Simulation summary

Formula & Symmetry & System & Method & Remark & (2+/+) charge transition level above the VBM [eV] & (2+/+) charge transition level below the CBM [eV] \\
\hline
4H-SiC & P63mc & Ge on C's site, on the 2b site with 4 Si neighbours at a mean 1.88 Å & DD-RSH-CAM & a charge may not be stable & 0.19 & 3.15 \\
InGaZnO$_4$ & P2/m, no. 10 & point defect $\mathrm{N_{O}}$, ordered-cation cell, O site, neighbours 2 Ga + 2 Zn, d$_{avg}$ = 1.99 Å, M = 1 μB (q = +2), M = 2 μB (q = +1), metastable at q = +1 & DFT-HSE06 & one charge is never the lowest (negative U); one charge would lose its carrier to a band & 3.09 & -0.07 \\